Calculated properties

AMSET without the carriers' screening of phonons (r2SCAN's bands fitted to HSE06's, with spin-orbit coupling) run on WCu2O4 (space group P-1) finished: μe (n = 10¹⁹ cm⁻³, 900 K, AMSET) = 0.0 cm²/(V s)